Within r2SCAN meta-GGA, a neutral Ta vacancy in KBaTa2O6 [Fm-3m] (30-atom cell) is found to have a density of states within about 0.4 eV of the Fermi level of 0.476 states/eV per atom.

Within r2SCAN meta-GGA, Cuᵢ⁰ in ordered Sn₀.₁₂₅Si₀.₈₇₅ [P2₁/m] (32-atom simulation cell) is found to have a density of states within about 0.4 eV of the Fermi level of 0.143 states/eV per atom.

Within HSE06 hybrid DFT, Vac_Mn⁰ in V₆MnIn [Pm3̄] (32-atom simulation cell) is found to have a density of states within about 0.4 eV of the Fermi level of 0.718 states/eV per atom.

Co2Al3Si [Fd-3m] was studied in DFT (PBEsol), where its density of states within about 0.4 eV of the Fermi level equals 0.342 states/eV per atom.